Within r²SCAN, an O atom (bonded to 4 In; 3.68 Å from the defect) at an O vacancy (charge +2; the missing O was bonded to 2 In and 2 Zn; nearest metals Zn at 2.2 Å, In at 2.4 Å, In at 2.5 Å, Zn at 2.7 Å and Ga at 3.4 Å) in amorphous In-Ga-Zn-O (In:Ga:Zn = 3:1:1) (remark: such values missed their lab check; a learned potential made the glass) is found to have a C_Q(¹⁷O) of -1.77 MHz and a quadrupole asymmetry parameter η of 0.46.
Within HSE06 on r2SCAN geometries, an O atom (bonded to 1 In, 1 Ga and 2 Zn; 3.43 Å from the defect) at interstitial H (charge +1; as a hydroxyl; nearest metals Ga at 2.6 Å, In at 2.6 Å, Zn at 2.6 Å, Zn at 2.9 Å and Ga at 3.2 Å) in am-InGaZnO₄ (remark: such values missed their lab check; a learned potential made the glass; includes a lasting rearrangement of the glass) is found to have a C_Q(¹⁷O) of 3.37 MHz.
An O atom (bonded to 4 In at 2.08 to 2.29 Å) in amorphous In-Ga-Zn-O (In:Ga:Zn = 10:1:1) (quenched, defect-free, sample ID 1) was studied in LAK on r2SCAN geometries (remark: such values missed their lab check; a learned potential made the glass), where its C_Q(¹⁷O) equals -1.97 MHz.
An O atom (bonded to 2 In, 1 Ga and 1 Zn; 2.82 Å from the defect) at an O vacancy holding two H (charge 0; as two H on metals; the missing O was bonded to 1 In and 3 Zn; nearest metals Zn at 1.9 Å, Zn at 1.9 Å, In at 2.1 Å, Zn at 2.2 Å and In at 3.6 Å) in amorphous In-Ga-Zn-O (In:Ga:Zn = 5:1:6) was studied in r²SCAN (remark: such values missed their lab check; a learned potential made the glass; the sign means little, as η is near 1), where its C_Q(¹⁷O) equals 1.90 MHz and its quadrupole asymmetry parameter η equals 0.97.
An O atom (bonded to 2 Ga and 1 Zn at 1.86 to 1.96 Å) in amorphous In-Ga-Zn-O (In:Ga:Zn = 1:3:2) (quenched, defect-free, sample ID 5) was studied in LAK on r2SCAN geometries (remark: such values missed their lab check; a learned potential made the glass), where its C_Q(¹⁷O) equals 4.67 MHz.
An O atom (bonded to 2 In and 2 Ga; 2.52 Å from the defect) at interstitial H (charge -1; as H on metal; nearest metals Ga at 1.8 Å, In at 1.9 Å, Ga at 2.8 Å, In at 3.1 Å and In at 3.3 Å) in amorphous In-Ga-Zn-O (In:Ga:Zn = 2:2:1) was studied in r²SCAN (remark: such values missed their lab check; a learned potential made the glass; usually not the lowest form at this charge; the sign means little, as η is near 1), where its C_Q(¹⁷O) equals 1.37 MHz and its quadrupole asymmetry parameter η equals 0.96.
An O atom (bonded to 3 In and 1 Zn; 3.48 Å from the defect) at interstitial H (charge -1; as H on metal; nearest metals In at 1.9 Å, In at 1.9 Å, Zn at 2.8 Å, Zn at 2.9 Å and In at 3.1 Å) in a-InZnO (In:Zn = 5:1) was studied in HSE06 on r2SCAN geometries (remark: such values missed their lab check; a learned potential made the glass; usually not the lowest form at this charge; includes a lasting rearrangement of the glass), where its C_Q(¹⁷O) equals -2.84 MHz.
Within r²SCAN, an O atom (bonded to 2 In and 1 Zn at 1.95 to 2.12 Å) in amorphous In-Ga-Zn oxide (In:Ga:Zn = 4:2:3) (defect-free, quenched sample 3) (remark: such values missed their lab check; a learned potential made the glass) is found to have a C_Q(¹⁷O) of 6.06 MHz and a quadrupole asymmetry parameter η of 0.33.
Within LAK on r2SCAN geometries, an O atom (bonded to 2 In and 2 Zn; 3.73 Å from the defect) at an O vacancy (charge 0; the missing O was bonded to 1 In, 1 Ga and 1 Zn; nearest metals Ga at 1.5 Å, In at 1.7 Å, Zn at 2.0 Å, Ga at 3.1 Å and Zn at 3.5 Å) in amorphous In-Ga-Zn-O (In:Ga:Zn = 2:1:1) (remark: such values missed their lab check; a learned potential made the glass) is found to have a C_Q(¹⁷O) of 2.42 MHz.
Within HSE06 on r2SCAN geometries, an O atom (bonded to 4 Zn; 2.71 Å from the defect) at an O vacancy (charge 0; the missing O was bonded to 2 In and 1 Zn; nearest metals Zn at 1.6 Å, In at 1.9 Å, In at 2.3 Å, Zn at 2.7 Å and Zn at 3.1 Å) in a-InZnO (In:Zn = 1:3) (remark: such values missed their lab check; a learned potential made the glass; it may ionize in a larger cell) is found to have a C_Q(¹⁷O) of 3.19 MHz.
Within LAK on r2SCAN geometries, an O atom (of a hydroxyl; neighbours Zn at 1.97 Å (which has 6 O), Ga at 2.17 Å (5 O), In at 2.22 Å (5 O); H at 1.000 Å; 1.0 Å from the defect) at interstitial H (charge -1; as a hydroxyl; nearest metals Zn at 2.5 Å, Zn at 2.5 Å, Zn at 2.6 Å, Ga at 2.7 Å and In at 2.8 Å) in amorphous In-Ga-Zn oxide (In:Ga:Zn = 1:1:2) (remark: such values missed their lab check; a learned potential made the glass; metals trap two of the electrons, and in HSE06 such forms are almost never as stable as charge +1; includes a lasting rearrangement of the glass) is found to have a C_Q(¹⁷O) of -4.91 MHz and a quadrupole asymmetry parameter η of 0.47.
An O atom (bonded to 2 In and 1 Ga at 1.89 to 2.21 Å) in amorphous In-Ga oxide (In:Ga = 1:1) (defect-free, quenched sample 2) was studied in r²SCAN (remark: such values missed their lab check; a learned potential made the glass), where its C_Q(¹⁷O) equals 2.88 MHz and its quadrupole asymmetry parameter η equals 0.82.
Within LAK on r2SCAN geometries, an O atom (bonded to 2 In, 1 Ga and 1 Zn; 3.15 Å from the defect) at interstitial H (charge +1; as a hydroxyl; nearest metals In at 2.6 Å, In at 2.6 Å, In at 2.7 Å, Ga at 2.8 Å and Ga at 2.9 Å) in amorphous In-Ga-Zn-O (In:Ga:Zn = 3:1:2) (remark: such values missed their lab check; a learned potential made the glass) is found to have a C_Q(¹⁷O) of 3.71 MHz.
Within r²SCAN, an O atom (bonded to 3 In and 1 Ga; 2.87 Å from the defect) at interstitial H (charge -1; as a hydroxyl; nearest metals Ga at 2.5 Å, In at 2.5 Å, Ga at 2.5 Å, Ga at 2.8 Å and In at 2.9 Å) in a-InGaO (In:Ga = 1:5) (remark: such values missed their lab check; a learned potential made the glass; metals trap two of the electrons, and in HSE06 such forms are almost never as stable as charge +1) is found to have a C_Q(¹⁷O) of 2.92 MHz and a quadrupole asymmetry parameter η of 0.68.
An O atom (bonded to 3 In; 2.55 Å from the defect) at an O vacancy holding one H (charge -1; as H on metal; the missing O was bonded to 4 In; nearest metals Ga at 1.6 Å, In at 2.2 Å, In at 2.3 Å, In at 2.6 Å and In at 3.7 Å) in a-InGaO (In:Ga = 3:1) was studied in LAK on r2SCAN geometries (remark: such values missed their lab check; a learned potential made the glass; it may ionize in a larger cell; metals trap two of the electrons, and in HSE06 such forms are almost never as stable as charge +1), where its C_Q(¹⁷O) equals 4.45 MHz.